Formula	Case	Method	Remark	Result
thermal ALD of Mo on Mo(110) from MoHCp(CO)3, then O3, then H2	doses: 10 Pa for 2 s then 100 Pa for 10 s then 100 Pa for 10 s, with 5 s purges	a mean-field microkinetic model on RPBE//rev-vdW-DF2 (worse than guessing on published processes)	this model missed its lab check; the model has no sink for the precursor's carbon, so any that stays limits growth; saturation is unsure, as dense layers rebuild the surface; self-limited growth; growth that counts as self-limited may still rise with the dose	net Mo loading per cycle at T = 400 °C 3.1 atoms/nm²
thermal ALD of Mo3Si on Si-terminated Mo3Si(110) using Mo(N(CH3)2)4 followed by SiHCl3 and then H2	doses: 10 Pa for 2 s then 100 Pa for 10 s then 100 Pa for 10 s, with 5 s purges	a mean-field microkinetic model on RPBE//rev-vdW-DF2 (worse than guessing on published processes)	this model missed its lab check; growth from the precursor alone may be false; the model has no sink for the precursor's carbon, so any that stays limits growth; some by-products' volatility is assumed; saturation is unsure, as dense layers rebuild the surface; no growth of Mo3Si; that may be false, as this functional puts deposition too far uphill	net Mo loading per cycle at T = 200 °C 0.00 atoms/nm²; net Si loading per cycle at T = 200 °C 0.00 atoms/nm²; net Mo loading per cycle at T = 300 °C 0.00 atoms/nm²; net Si loading per cycle at T = 300 °C 0.00 atoms/nm²; net Mo loading per cycle at T = 400 °C -0.0068 atoms/nm²; net Si loading per cycle at T = 400 °C 0.00 atoms/nm²